Calculated properties

Task: estimate the OFR2 result for a substitutional Sb impurity at the Sn site (SbSn) (site 2 of 2) in Nb1 Pd12 Sn3 in P4/mmm (1/6 substitution).
Answer: density of states within about 0.4 eV of the Fermi level 0.427 states/eV per atom